With r2SCAN, we obtain for LaMnRuC<sub>2</sub> (I-4m2, no. 119) a magnitude of C<sub>Q</sub>(Mn) of 47.4 MHz, a highest Mn NQR frequency of 14.2 MHz, an EFG V<sub>zz</sub> (Ru) of 5.79 ×10²¹ V/m², an electric field gradient asymmetry η at the ruthenium nucleus of 0.00, a magnitude of C<sub>Q</sub>(Ru) of 64.4 MHz and a highest Ru NQR frequency of 19.3 MHz.
With r2SCAN, we obtain for YFe<sub>3</sub>Si<sub>2</sub> (P6<sub>3</sub>/mmc, no. 194) a plasma energy of 4.00 eV, a root-mean-square Fermi velocity of 4.54 ×10⁵ m/s, a resistivity–mean free path product (ρλ) of 15.4 ×10⁻¹⁶ Ω m², a lowest Drude plasma frequency of 2.66 eV, a plasma frequency along the direction where it is highest of 4.52 eV and a resistivity–mean free path product along the best axis of 12.3 ×10⁻¹⁶ Ω m².